First-principles data

amorphous phase of InGaZnO₄ (3 K/ps quench), Zn atom (bonded to 4 O; 3.48 Å from the defect) at interstitial H (charge -1; as a hydroxyl; nearest metals Zn at 2.3 Å, Ga at 2.3 Å, In at 2.5 Å, Ga at 2.8 Å and In at 2.8 Å) / LAK on r²SCAN geometries (remark: such values missed their lab check; a learned potential made the glass; it may ionize in a larger cell; metals trap two of the electrons, and in HSE06 such forms are almost never as stable as charge +1) / electric quadrupole interaction constant C_Q(⁶⁷Zn): 5.9 MHz
amorphous multicomponent oxide with In, Ga and Zn cations in a mole ratio of 2:1:1, Zn atom (bonded to 5 O; 3.55 Å from the defect) at interstitial H (charge -1; as H on metal; nearest metals In at 1.8 Å, Zn at 1.9 Å, Zn at 1.9 Å, Zn at 2.3 Å and Ga at 3.2 Å) / LAK on r²SCAN geometries (remark: such values missed their lab check; a learned potential made the glass; usually not the lowest form at this charge) / electric quadrupole interaction constant C_Q(⁶⁷Zn): -24.8 MHz
amorphous multicomponent oxide with In, Ga and Zn cations in a mole ratio of 1:1:2, Zn atom (bonded to 4 O and 1 H; to 4 O without the defect; 2.03 Å from the defect) at an O vacancy holding one H (charge +1; as H on metal; the missing O was bonded to 2 Ga and 1 Zn; nearest metals Ga at 1.7 Å, Ga at 1.9 Å, Zn at 2.0 Å, In at 3.2 Å and Zn at 3.4 Å) / LAK on r²SCAN geometries (remark: such values missed their lab check; a learned potential made the glass) / electric quadrupole interaction constant C_Q(⁶⁷Zn): 14.7 MHz
amorphous In-Ga-Zn oxide (In:Ga:Zn = 1:2:1), Zn atom (bonded to 4 O; 3.05 Å from the defect) at an O vacancy holding one H (charge -1; as H on metal; the missing O was bonded to 3 Ga; nearest metals In at 1.6 Å, Zn at 1.7 Å, In at 2.6 Å, Ga at 2.7 Å and Zn at 3.9 Å) / HSE06 on r²SCAN geometries (remark: such values missed their lab check; a learned potential made the glass; metals trap two of the electrons, and in HSE06 such forms are almost never as stable as charge +1) / electric quadrupole interaction constant C_Q(⁶⁷Zn): 28.8 MHz